Computed values

Within the Boltzmann equation for a metal (on r²SCAN's electron-phonon coupling, with PBEsol's spin-orbit correction), Hf2ZnAl3 [R-3m] is found to have a mean free path of electrons at 300 K in r2SCAN, with any correction for spin-orbit coupling of 14.1 nm, a phonon-limited resistivity at 300 K of 15.72 μΩ cm, a resistivity at 300 K of a square wire 8 nm wide in r2SCAN, with any correction for spin-orbit coupling of 37.1 μΩ cm, a Drude lifetime of the electrons at 300 K in r2SCAN, with any correction for spin-orbit coupling of 29.0 fs, a ratio of the highest to the lowest resistivity by direction in r2SCAN, with any correction for spin-orbit coupling of 1.10 and a phonon-limited resistivity at 300 K along the best direction in r2SCAN, with any correction for spin-orbit coupling of 15.23 μΩ cm. Within r²SCAN, of the electrons alone, at long wavelengths, Be3Si9B36C [R3m] is found to have a birefringence of 0.141 and a refractive index of 2.957. α-quartz beryllium difluoride (11-22) [P3121] was studied in r²SCAN+U, where its surface energy equals 0.84 J/m2. Mg2ZnTe3 [Cmc21] was studied in HSE06, where its volume equals 32.1 Å³/atom. CdAlSbTe [Pmn21] was studied in HSEsol, where its electronic permittivity equals 8.57, its lowest optical vibration at Γ equals 36 cm⁻¹ and its highest vibration at Γ, with the longitudinal shift equals 336 cm⁻¹. Within an independent-particle absorption spectrum (r²SCAN, shifted to HSE06's gap), HfZr2N4 [Cmcm] is found to have a calculated height of the onset of absorption above the band gap of 0.80 eV, a birefringence at 589 nm of 0.523 and a refractive index at 589 nm of 3.33. Within r2SCAN, SrPt6P2 [Pa-3] is found to have a formation energy of -0.75 eV/atom. Within r²SCAN+rVV10, CuInGeS4 [I-4] is found to have a static dielectric constant of 9.4. CsCo3O6 [C2/m] was studied in HSE06, where its calculated least direct gap equals 2.70 eV. Within HSE06, ordered Sc0.5Ga0.5N [Pmc21] is found to have a volume of 12.8 Å³/atom. Hg2Zn2Te3S [C2] was studied in r²SCAN+rVV10, where its shear modulus equals 19 GPa and its Young's modulus equals 52 GPa. Ag2Au7 [P-31m] was studied in r2SCAN, where its shear modulus equals 23 GPa and its Young's modulus equals 65 GPa. MgHf4O9 [C2/m] was studied in HSE06, where its calculated band gap equals 5.28 eV. Within r²SCAN+rVV10, Cs2K [I4/mmm] (no spin) is found to have a volume of 101.8 Å³/atom. AgZnGaS3 [Cc] was studied in HSE06, where its calculated band gap equals 2.29 eV. Within r²SCANh, Mg6SiO8 [Fm-3m] is found to have a calculated band gap of 6.82 eV.